Computed values

r2SCAN predicts that RaSiSe<sub>3</sub> [Pnma] has a shear elastic modulus of 20 GPa and a Young's modulus of 51 GPa.

r²SCAN+U predicts that Sr16Co7PtMo8O48 [P-1] has a shear elastic modulus of 57 GPa and a Young's modulus of 151 GPa.